| Compound | Symmetry | System | Theory | Remark | Result |
|---|---|---|---|---|---|
| GaBrCl2 | P1 | at the lattice parameters of InBrCl2 | r²SCAN+D3(BJ) | - | lowest q = 0 optical phonon frequency ν_opt (minus sign if imaginary) 60.55 1/cm |
| SrGeF6 | R-3m | - | LDA+U | - | lowest q = 0 optical phonon frequency ν_opt (minus sign if imaginary) -66.11 1/cm |
| Sn2TiSe4Te2 | C2/m | - | rVV10 | - | lowest q = 0 optical phonon frequency ν_opt (minus sign if imaginary) -94.65 1/cm |
| Ti6O | P-31m | under uniaxial strain of +1% in the [11-20] direction | PBEsol | - | lowest q = 0 optical phonon frequency ν_opt (minus sign if imaginary) 144.1 1/cm |
| Nb5Pd | Cmmm | biaxially strained by +2% in the (010) plane | r²SCAN | - | lowest q = 0 optical phonon frequency ν_opt (minus sign if imaginary) 97.67 1/cm |
| PbCd3Se3Te | Pmm2 | -3% biaxial strain in the (010) plane | PBEsol | - | lowest q = 0 optical phonon frequency ν_opt (minus sign if imaginary) 16.77 1/cm; average high-frequency dielectric constant 7.970; n∞ (orientational average) 2.823 |
| Ti4Al3 | P6/mmm | [1-100]–[0001] shear strain: +1.5% | MACE-MPA-0 (machine-learned potential) | - | lowest q = 0 optical phonon frequency ν_opt (minus sign if imaginary) 105.4 1/cm |
| MgRuCuSn | F-43m | - | PBEsol | - | lowest q = 0 optical phonon frequency ν_opt (minus sign if imaginary) 118.0 1/cm; λ 0.468; mean free path of electrons at 300 K 6.346 nm |
| ZrTi2CuCd2 | I4/mmm | - | PBEsol | - | lowest q = 0 optical phonon frequency ν_opt (minus sign if imaginary) 68.61 1/cm |
| Pb2SeTe | Pmm2 | under uniaxial strain of +2.4% in the [010] direction | HISS | - | lowest q = 0 optical phonon frequency ν_opt (minus sign if imaginary) -61.63 1/cm |
| Mn2SnTe4 | Cmmm | - | PET-OMat-S (machine-learned potential) | not the ground state | lowest q = 0 optical phonon frequency ν_opt (minus sign if imaginary) 40.99 1/cm |
| ZrAgZn2 | Fm-3m | - | LDA | - | lowest q = 0 optical phonon frequency ν_opt (minus sign if imaginary) 147.4 1/cm |
| GaAlIn2NAs3 | Pmm2 | - | HSE06 | - | lowest q = 0 optical phonon frequency ν_opt (minus sign if imaginary) -42.48 1/cm |
| Ti3InGa2 | P4/mmm | - | PET-OMAD-S (machine-learned potential) | - | lowest q = 0 optical phonon frequency ν_opt (minus sign if imaginary) 85.68 1/cm |
| Hg2Zn2Se3Te | C2 | - | Stillinger-Weber (force field) | - | lowest q = 0 optical phonon frequency ν_opt (minus sign if imaginary) 69.23 1/cm |
| Mo2STe3 | P-3m1 | -3% equibiaxial strain in (0001), other strain components zero | BEEF-vdW | - | lowest q = 0 optical phonon frequency ν_opt (minus sign if imaginary) 14.31 1/cm |
| Ti2W | I4/mmm | -1.5% biaxial strain in the (001) plane | SevenNet-0 (machine-learned potential) | - | lowest q = 0 optical phonon frequency ν_opt (minus sign if imaginary) 108.3 1/cm |
| InAl3P3Sb | P3m1 | - | SevenNet-0 (machine-learned potential) | - | lowest q = 0 optical phonon frequency ν_opt (minus sign if imaginary) 47.86 1/cm |
| BaSrScNbO6 | Cm | - | r²SCAN | - | lowest q = 0 optical phonon frequency ν_opt (minus sign if imaginary) 10.20 1/cm; average high-frequency dielectric constant 4.633; n∞ (orientational average) 2.153 |
| CuGaSiSe4 | I-4 | - | PBEsol | - | lowest q = 0 optical phonon frequency ν_opt (minus sign if imaginary) 72.59 1/cm; average high-frequency dielectric constant 8.934; orientation-averaged phonon thermal conductivity at 300 K 7.019 W/m-K; lattice thermal conductivity perpendicular to the c axis at 300 K 6.117 W/m-K; κph ∥ c at 300 K 8.823 W/m-K; mean phonon thermal conductivity κph at 300 K, excluding phonon-isotope scattering 7.162 W/m-K |
| Sn2GePb5 | Pm | - | r²SCAN | - | lowest q = 0 optical phonon frequency ν_opt (minus sign if imaginary) 10.06 1/cm |
| CdAsP | C2 | - | r²SCAN | - | lowest q = 0 optical phonon frequency ν_opt (minus sign if imaginary) 58.07 1/cm; orientation-averaged phonon thermal conductivity at 300 K 3.839 W/m-K; mean phonon thermal conductivity κph at 300 K, excluding phonon-isotope scattering 3.881 W/m-K |
| RaSrSeTe | R3m | at the lattice parameters of BaSrSeTe | PBEsol | - | lowest q = 0 optical phonon frequency ν_opt (minus sign if imaginary) 74.45 1/cm |
| CdZn6Te7 | R3m | - | r²SCAN | - | lowest q = 0 optical phonon frequency ν_opt (minus sign if imaginary) 21.66 1/cm; orientation-averaged phonon thermal conductivity at 300 K 7.563 W/m-K; lattice thermal conductivity perpendicular to the c axis at 300 K 8.390 W/m-K; κph ∥ c at 300 K 5.909 W/m-K; mean phonon thermal conductivity κph at 300 K, excluding phonon-isotope scattering 7.801 W/m-K |